Formula  Symmetry  System  measured  Theory  Result
Li5Fe7O12  C2  -  -  r2SCAN+U  largest atomic moment 3.96 μB; magnetisation 0.69 T; lead of parallel spins over the best other order -61 meV per magnetic atom
columbite-type ZnV2O6  -  -  ZnV2O6 (C2): density = 4350 kg/m³  r2SCAN+U  density 4.84 g/cm³; energy above competing phases 9 meV/atom
TaFeGe  #62  spin polarization neglected  -  r²SCAN  formation energy -0.17 eV/atom
CoCO3  R-3c  -  formation enthalpy = -172.8 kcal/mol, or -1.499 eV/atom  r²SCAN  formation energy -1.39 eV/atom
LiSCN  Pnma  -  -  r²SCAN  formation energy -0.45 eV/atom
ReCo2 (331) surface  #227  -  -  r²SCAN  work function 4.47 eV
Mn5Fe (100) surface  #65  -  -  r²SCAN  surface energy 1.77 J/m2
Na2ZrTeO6  #14  -  -  HSE  calculated least direct gap 4.68 eV
CdZnTeS  R3m  -  -  AFQMC on cohesion (against r2SCAN+rVV10)  correction by AFQMC to the cohesive energy -0.14 eV per atom
Cd3ZnTe4  I-42m  -  -  r2SCAN+rVV10  density 5.77 g/cm³; energy above competing phases 4 meV/atom; cohesive energy 2.48 eV/atom
HfCuGa (10-13) surface  #194  -  -  r²SCAN  surface energy 1.83 J/m2
ThHg2Sn  #123  -  -  r²SCAN  net magnetic moment 0.00 μB/atom